Simulation summary

- LaYNb₂O₈ (space group C2, no. 5), Liᵢ⁰ center, 24-atom cell, from the pure elements: LAK (remark: doubtful: it includes the strain energy of another functional's geometry) formation energy E_f 0.91 eV
- HfZrCN (space group R3̄m, no. 166), C_N⁰ center (next to 6 Hf), 32-atom cell, from the pure elements: PBEsol formation energy E_f 1.92 eV
- Cu₂Mn₂AsSb (space group P4mm, no. 99), V_Cu⁰ center, 24-atom cell, from the pure elements: PBEsol (remark: not the ground state) formation energy E_f -0.34 eV
- osbornite (titanium mononitride), V_Ti⁰ center, 32-atom cell, N-rich: PBEsol formation energy E_f 0.02 eV
- CuAl₃ (space group P3̄m1, no. 164), V_Al⁰ center (next to 9 Al and 3 Cu), 36-atom cell, Cu-rich: PBEsol formation energy E_f 0.89 eV
- Ga₄SeS₃ (space group Imm2, no. 44), V_Se⁰ center, 32-atom cell, from the pure elements: PBE+D3(BJ) formation energy E_f 2.69 eV
- LuCu₅ (space group I4̄m2, no. 119), Lu_Cu⁰ center (6-fold site), under -2% of biaxial strain in the (001) plane, 24-atom cell, Cu-rich: PET-OMat-S (machine-learned potential) formation energy E_f 2.61 eV
- rock-salt HfN (space group Fm-3m), neutral H interstitial, 32-atom cell, Hf-rich: PBEsol formation energy E_f 1.39 eV
- Mg₂TiGeO₆ (space group R3, no. 146), Ge_Ti⁰ center, 40-atom cell, from the pure elements: PBEsol formation energy E_f 3.84 eV
- KSc₃VP₄ (space group P4̄3m, no. 215), v_V⁰ center, 36-atom cell, from the pure elements: revPBE (remark: doubtful: it includes the strain energy of another functional's geometry) formation energy E_f 0.80 eV
- Pb2Sn4Se3Te3 (space group P2/m), neutral Te-on-Pb antisite (next to 2 Se and 4 Te), 24-atom cell, from the pure elements: LAK formation energy E_f 1.41 eV
- TiNbCo4 (space group F-43m), neutral H interstitial, 24-atom cell, from the pure elements: PBE formation energy E_f 0.25 eV
- WMo₃S₇Se (space group P3m1, no. 156), V_S⁰ center (site 2 of 7), 48-atom cell, from the pure elements: optB88-vdW (remark: doubtful: it includes the strain energy of another functional's geometry) formation energy E_f 3.36 eV
- Ga₂AlAs₃ (space group P3m1, no. 156), V_As⁰ center (next to 4 Ga), 24-atom cell, from the pure elements: PBEsol formation energy E_f 3.00 eV
- CaFCl (space group P4/nmm, no. 129), Clᵢ⁰ center, under +0.75% of biaxial strain in the (001) plane, 24-atom cell, from the pure elements: LDA formation energy E_f 3.03 eV
- CoZnO₃ (space group R3̄, no. 148), Co_Zn⁰ center, 40-atom cell, from the pure elements: PBE formation energy E_f 0.87 eV